TiZnCu₂S₄ in I4̄, No. 82 (temperature: 600, bands: hse06, doping: 21) was studied in Boltzmann transport at a constant relaxation time (r²SCAN's bands fitted to HSE06's, with spin-orbit coupling), where its thermopower at 600 K for electron doping of 10²¹ cm⁻³ within the constant scattering time approximation equals -96 μV/K, its electron conductivity effective mass at n = 10²¹ cm⁻³ and 600 K equals 1.53 m₀, its n-type Fermi surface complexity factor N$_{v}$*K* (10²¹ cm⁻³, 600 K) equals 1.2, its (S²σ)_max for electron doping (CRTA, τ = 10 fs, T = 600 K) equals 17.0 μW/(cm K²), its best-axis power factor S²σ at optimal electron doping at 600 K for a relaxation time of 10 fs equals 21.1 μW/(cm K²) and its thermoelectric power factor (PF) anisotropy ratio, best/worst axis, with electron doping optimized for the best axis (T = 600 K) equals 1.7.